First-principles data

crystal & case & theory & remark & result \\
\hline
V_O + H + F complex near the a-Al2O3/a-SiO2 interface & z = 0.6 Å into amorphous Al2O3, with z = 0 at interface 1 & r²SCAN & one site in one model; not checked against measurements & binding energy (positive if bound) relative to a free H atom and a free F atom (charge 0 before and after) 8.04 eV; binding energy (positive if bound) relative to a free H atom and a free F atom (Fermi level at mid-gap of amorphous Al2O3) 8.04 eV; binding energy (positive if bound) relative to a free H atom and a free F atom (Fermi level at the CBM of amorphous Al2O3) 8.04 eV \\
V_O + H + F complex near the a-HfO2/a-InGaZnO4 interface & z = 0.0 Å into amorphous HfO2, with z = 0 at interface 1 & HISS & one site in one model; includes a wider rearrangement of the stack; not checked against measurements & binding energy (positive if bound) relative to a free H atom and a free F atom (charge 0 before and after) 6.30 eV \\